Calculated properties

CaWO4 [I41/a] was studied in DFT (r2SCAN), where its absorption edge at α = 10 μm⁻¹ equals 4.923 eV, its reflectivity at 589 nm equals 12.91 %, its real part of the complex refractive index at 589 nm equals 2.122, its imaginary refractive index (589 nm) equals 0.000 and its real part of the complex refractive index at 193 nm equals 2.044. Experimentally, it has a refractive index of 1.92 (at 430 nm).
Within PBE0, tetragonal ordered Cd0.25Zn0.75O [P-4m2] ((001) in-plane biaxial strain of -1.5%) is found to have an absorption edge at α = 10 μm⁻¹ of 2.670 eV, a reflectivity at 589 nm of 12.78 %, a real part of the complex refractive index at 589 nm of 2.113, an imaginary refractive index (589 nm) of 0.000, a real part of the complex refractive index at 193 nm of 1.843 and an imaginary refractive index (193 nm) of 0.390.
Within DFT (PBEsol), monoclinic GeGaF5 [C2/c] (same cell size and shape as SnGaF5) is found to have an absorption edge at α = 10 μm⁻¹ of 4.389 eV, a reflectivity at 589 nm of 6.955 %, a real part of the complex refractive index at 589 nm of 1.716, an imaginary refractive index (589 nm) of 0.000, a real part of the complex refractive index at 193 nm of 2.033 and an imaginary refractive index (193 nm) of 0.733.
orthorhombic N [Immm] (at a pressure of 4.5 GPa) was studied in TASK, where its absorption edge at α = 10 μm⁻¹ equals 8.689 eV, its reflectivity at 589 nm equals 3.837 %, its real part of the complex refractive index at 589 nm equals 1.487, its imaginary refractive index (589 nm) equals 0.000, its real part of the complex refractive index at 193 nm equals 1.628 and its imaginary refractive index (193 nm) equals 0.000. Experiment gives N2 (solid) at ambient pressure a refractive index of 1.22 (at 488 nm, 60 K).
SiO2 [P6322] was studied in DFT (PBEsol), where its absorption edge at α = 10 μm⁻¹ equals 7.710 eV, its reflectivity at 589 nm equals 4.003 %, its real part of the complex refractive index at 589 nm equals 1.500, its imaginary refractive index (589 nm) equals 0.000, its real part of the complex refractive index at 193 nm equals 1.674 and its imaginary refractive index (193 nm) equals 0.003. In experiments on SiO2 (quartz, P3121), the refractive index is 1.54 (natural).
Within PBEsol+D3(BJ), orthorhombic BiCu2LaO2Te2 [Cmm2] is found to have an absorption edge at α = 10 μm⁻¹ of 1.413 eV, a reflectivity at 589 nm of 40.54 %, a real part of the complex refractive index at 589 nm of 4.085, an imaginary refractive index (589 nm) of 1.274, a real part of the complex refractive index at 193 nm of 1.512 and an imaginary refractive index (193 nm) of 2.156.
rhombohedral ordered Mg0.8Hg0.2Se [R-3m] (same cell size and shape as Mg4HgS5) was studied in DFT (r2SCAN), where its absorption edge at α = 10 μm⁻¹ equals 3.051 eV, its reflectivity at 589 nm equals 25.28 %, its real part of the complex refractive index at 589 nm equals 3.021, its imaginary refractive index (589 nm) equals 0.067, its real part of the complex refractive index at 193 nm equals 2.720 and its imaginary refractive index (193 nm) equals 2.281.
Within DD-RSH-CAM, Mg3OSe2 [Immm] is found to have an absorption edge at α = 10 μm⁻¹ of 4.760 eV, a reflectivity at 589 nm of 15.77 %, a real part of the complex refractive index at 589 nm of 2.317, an imaginary refractive index (589 nm) of 0.000, a real part of the complex refractive index at 193 nm of 3.321 and an imaginary refractive index (193 nm) of 1.340.
Within DFT (r2SCAN), andalusite (Al2SiO5) is found to have an absorption edge at α = 10 μm⁻¹ of 7.804 eV, a reflectivity at 589 nm of 5.671 %, a real part of the complex refractive index at 589 nm of 1.625, an imaginary refractive index (589 nm) of 0.000, a real part of the complex refractive index at 193 nm of 1.808 and an imaginary refractive index (193 nm) of 0.036. When it is measured, the refractive index is 1.638 (andalusite, at 589 nm, mean over optical directions).
monoclinic GaBr2 [C2/m] (at a pressure of 1.5 GPa) was studied in hybrid DFT (HSE06), where its absorption edge at α = 10 μm⁻¹ equals 3.879 eV, its reflectivity at 589 nm equals 13.34 %, its real part of the complex refractive index at 589 nm equals 2.151, its imaginary refractive index (589 nm) equals 0.000, its real part of the complex refractive index at 193 nm equals 2.211 and its imaginary refractive index (193 nm) equals 1.124.
cubic PbSe [I-43m] was studied in DFT (r2SCAN), where its absorption edge at α = 10 μm⁻¹ equals 2.630 eV, its real part of the complex refractive index at 193 nm equals 0.704 and its imaginary refractive index (193 nm) equals 1.804. Experimentally, PbSe (Fm-3m) has a refractive index of 4.6 (at 3000 nm).
orthorhombic InCu2BSe4 [Aem2] was studied in DFT (r2SCAN), where its absorption edge at α = 10 μm⁻¹ equals 1.550 eV, its reflectivity at 589 nm equals 32.56 %, its real part of the complex refractive index at 589 nm equals 3.001, its imaginary refractive index (589 nm) equals 1.338, its real part of the complex refractive index at 193 nm equals 2.101 and its imaginary refractive index (193 nm) equals 1.858.
rhombohedral GeCl3 [R-3] (at a pressure of 1 GPa) was studied in HSE06+D3, where its absorption edge at α = 10 μm⁻¹ equals 5.003 eV, its reflectivity at 589 nm equals 7.784 %, its real part of the complex refractive index at 589 nm equals 1.774, its imaginary refractive index (589 nm) equals 0.000, its real part of the complex refractive index at 193 nm equals 2.267 and its imaginary refractive index (193 nm) equals 0.133.
Within DFT (r2SCAN), Sb2S2Se [Immm] (remark: doubtful) is found to have an absorption edge at α = 10 μm⁻¹ of 0.694 eV.
orthorhombic GaY3O6 [Cmc21] (at a pressure of 10 GPa) was studied in hybrid DFT (HSE06), where its absorption edge at α = 10 μm⁻¹ equals 6.459 eV, its reflectivity at 589 nm equals 9.943 %, its real part of the complex refractive index at 589 nm equals 1.921, its imaginary refractive index (589 nm) equals 0.000, its real part of the complex refractive index at 193 nm equals 2.387 and its imaginary refractive index (193 nm) equals 0.139.
Mg3ZnS3Te [Pm] was studied in DFT (r2SCAN), where its absorption edge at α = 10 μm⁻¹ equals 3.909 eV, its reflectivity at 589 nm equals 15.84 %, its real part of the complex refractive index at 589 nm equals 2.322, its imaginary refractive index (589 nm) equals 0.000, its real part of the complex refractive index at 193 nm equals 2.523 and its imaginary refractive index (193 nm) equals 1.733.
Within evGW0@r2SCAN, InNbF8 [Amm2] is found to have an absorption edge at α = 10 μm⁻¹ of 9.887 eV, a reflectivity at 589 nm of 4.030 %, a real part of the complex refractive index at 589 nm of 1.502, an imaginary refractive index (589 nm) of 0.000, a real part of the complex refractive index at 193 nm of 1.589 and an imaginary refractive index (193 nm) of 0.000.
tetragonal LuLiH4 [I41/a] was studied in hybrid DFT (HSE06), where its absorption edge at α = 10 μm⁻¹ equals 4.150 eV, its reflectivity at 589 nm equals 12.31 %, its real part of the complex refractive index at 589 nm equals 2.081, its imaginary refractive index (589 nm) equals 0.000, its real part of the complex refractive index at 193 nm equals 1.998 and its imaginary refractive index (193 nm) equals 0.987.
cubic AgAlKFrCl6 [F-43m] was studied in RS-DDH, where its absorption edge at α = 10 μm⁻¹ equals 7.349 eV, its reflectivity at 589 nm equals 6.947 %, its real part of the complex refractive index at 589 nm equals 1.716, its imaginary refractive index (589 nm) equals 0.000, its real part of the complex refractive index at 193 nm equals 1.962 and its imaginary refractive index (193 nm) equals 0.098.
Within hybrid DFT (HSE06), monoclinic AlBi2S4I [C2/m] is found to have an absorption edge at α = 10 μm⁻¹ of 2.994 eV, a reflectivity at 589 nm of 28.16 %, a real part of the complex refractive index at 589 nm of 3.261, an imaginary refractive index (589 nm) of 0.018, a real part of the complex refractive index at 193 nm of 1.294 and an imaginary refractive index (193 nm) of 1.715.
Within hybrid DFT (HSE06), MgSiO3 post-perovskite [Cmcm] is found to have an absorption edge at α = 10 μm⁻¹ of 8.216 eV, a reflectivity at 589 nm of 6.988 %, a real part of the complex refractive index at 589 nm of 1.719, an imaginary refractive index (589 nm) of 0.000, a real part of the complex refractive index at 193 nm of 1.861 and an imaginary refractive index (193 nm) of 0.000. In the lab, MgSiO3 (clinoenstatite) shows a refractive index of 1.654 (at 589 nm, single listed index).
Within DFT (r2SCAN), CuAu-type InCuS2 (uniaxial [110] strain of +1%) is found to have an absorption edge at α = 10 μm⁻¹ of 1.918 eV, a reflectivity at 589 nm of 26.07 %, a real part of the complex refractive index at 589 nm of 2.907, an imaginary refractive index (589 nm) of 0.682, a real part of the complex refractive index at 193 nm of 2.104 and an imaginary refractive index (193 nm) of 1.988. In experiments on unstrained InCuS2 (chalcopyrite, I-42d), the refractive index is 2.6.
Within DFT (PBEsol), rhombohedral Zn5PbS4Te2 [R3] is found to have an absorption edge at α = 10 μm⁻¹ of 2.590 eV, a reflectivity at 589 nm of 28.13 %, a real part of the complex refractive index at 589 nm of 3.253, an imaginary refractive index (589 nm) of 0.130, a real part of the complex refractive index at 193 nm of 1.699 and an imaginary refractive index (193 nm) of 2.200.
rhombohedral BiOsCa2O6 [R-3] ((0001) in-plane biaxial strain of -2%) was studied in DFT (r2SCAN), where its absorption edge at α = 10 μm⁻¹ equals 1.827 eV, its reflectivity at 589 nm equals 22.46 %, its real part of the complex refractive index at 589 nm equals 2.615, its imaginary refractive index (589 nm) equals 0.648, its real part of the complex refractive index at 193 nm equals 1.871 and its imaginary refractive index (193 nm) equals 1.207.
Within DFT (r2SCAN), chalcopyrite GaAgSe2 [I-42d] is found to have an absorption edge at α = 10 μm⁻¹ of 2.269 eV, a reflectivity at 589 nm of 27.43 %, a real part of the complex refractive index at 589 nm of 3.157, a real part of the complex refractive index at 193 nm of 2.215 and an imaginary refractive index (193 nm) of 1.850. As measured, it has a refractive index of 2.8 (chalcopyrite).
Within HSE12, AuAl3In2Se8 [P-4] is found to have an absorption edge at α = 10 μm⁻¹ of 3.375 eV, a reflectivity at 589 nm of 22.07 %, a real part of the complex refractive index at 589 nm of 2.772, an imaginary refractive index (589 nm) of 0.046, a real part of the complex refractive index at 193 nm of 2.629 and an imaginary refractive index (193 nm) of 1.487.
tetragonal Ag2MgF8 [I422] (same cell size and shape as MgCu2F8) was studied in DFT (PBEsol), where its absorption edge at α = 10 μm⁻¹ equals 1.770 eV, its reflectivity at 589 nm equals 17.06 %, its real part of the complex refractive index at 589 nm equals 2.329, its imaginary refractive index (589 nm) equals 0.386, its real part of the complex refractive index at 193 nm equals 0.866 and its imaginary refractive index (193 nm) equals 0.266.
antiperovskite Sr3GeO [Pnma] (at a pressure of 2 GPa) was studied in hybrid DFT (HSE06) (remark: doubtful: the k-mesh, or the interpolation on it, may be too coarse), where its absorption edge at α = 10 μm⁻¹ equals 1.128 eV, its reflectivity at 589 nm equals 34.46 %, its real part of the complex refractive index at 589 nm equals 3.538 and its imaginary refractive index (589 nm) equals 0.999.
Within PBE0, orthorhombic GaLiZn2Se4 [Amm2] is found to have an absorption edge at α = 10 μm⁻¹ of 3.850 eV, a reflectivity at 589 nm of 17.95 %, a real part of the complex refractive index at 589 nm of 2.470, an imaginary refractive index (589 nm) of 0.024, a real part of the complex refractive index at 193 nm of 2.864 and an imaginary refractive index (193 nm) of 1.420.
Within DFT (PBEsol), orthorhombic MoV2O8 [Cmm2] is found to have an absorption edge at α = 10 μm⁻¹ of 2.329 eV, an imaginary refractive index (589 nm) of 0.248 and a real part of the complex refractive index at 193 nm of 1.808.
Within hybrid DFT (HSE06), Sn3Si3N8 [Pm] is found to have an absorption edge at α = 10 μm⁻¹ of 4.355 eV, a reflectivity at 589 nm of 13.50 %, a real part of the complex refractive index at 589 nm of 2.162, an imaginary refractive index (589 nm) of 0.000, a real part of the complex refractive index at 193 nm of 2.349 and an imaginary refractive index (193 nm) of 0.668.
Within r2SCAN-L, monoclinic Mg2Ge3ZnO6 [Pm] is found to have an absorption edge at α = 10 μm⁻¹ of 2.097 eV, a reflectivity at 589 nm of 23.84 %, a real part of the complex refractive index at 589 nm of 2.814, an imaginary refractive index (589 nm) of 0.484, a real part of the complex refractive index at 193 nm of 2.062 and an imaginary refractive index (193 nm) of 1.389.